compound	space group	theory	remark	excess enthalpy over a mechanical mixture of Imm2 In4GaAs5 and Imm2 In4GaSb5 [meV atom⁻¹]
In4GaSb4As	#44	PBEsol0	doubtful: it includes the strain energy of another functional's geometry	22.85
In4GaSb2As3	#8	PBEsol0	doubtful: it includes the strain energy of another functional's geometry	23.16